Within PET-OMat-S+D3(BJ) (machine-learned potential), VSe2N3Cl2 (P-1, No. 2) is found to have an incompressibility of 18 GPa.
Within MACE-MPA-0+D3(BJ) (machine-learned potential), Sn2La3BiPb2O12 (R3) is found to have an incompressibility of 72 GPa.
Within MACE-MPA-0 (machine-learned potential), Fe3Pt5CoNi (Pm, No. 6) is found to have an incompressibility of 212 GPa.
Within DFT (PBEsol), Cs2OsCl6 (caesium hexachloroosmate) (Fm-3m, No. 225) is found to have an incompressibility of 12 GPa.
Within MACE-MPA-0 (machine-learned potential), Mg2Sc2Pd3Pt9 (I4/mmm, No. 139) is found to have an incompressibility of 161 GPa.
Within MEAM (force field), CoNi4 (C2/m, No. 12) is found to have an incompressibility of 199 GPa.
ordered In0.75Ga0.25Te0.25Se0.5S0.25 (Pm, No. 6) was studied in PET-OMAD-S+D3(BJ) (machine-learned potential), where its incompressibility equals 33 GPa.
Within PET-OMat-S+D3(BJ) (machine-learned potential), In2GeTe (I-42d, No. 122) is found to have an incompressibility of 41 GPa.
LaYSiO5 (Pc, No. 7) was studied in DFT (PBEsol), where its incompressibility equals 109 GPa.
Ti6MoCu (I4/mmm, No. 139) was studied in DFT (PBEsol), where its incompressibility equals 135 GPa.
Within GFN1-xTB (tight binding), Ti4ZnN3 (P63/mmc, No. 194) is found to have an incompressibility of 171 GPa.
NbVCo2 (P4/mmm) was studied in DFT (PBEsol), where its incompressibility equals 228 GPa.
Within DFT (PBEsol), BaPt2In (R-3m, No. 166) is found to have an incompressibility of 63 GPa.
Within MACE-MPA-0 (machine-learned potential), Zr4NiGa (I422) is found to have an incompressibility of 101 GPa.
Within HISS, Zn3Al3Ga2 (R-3m, No. 166) (remark: doubtful: it relaxed to a cell whose proportions differ from the given one's by over 8%) is found to have an incompressibility of 78 GPa.
CdZnSe2 (Pmn21) was studied in r2SCAN meta-GGA, where its incompressibility equals 58 GPa.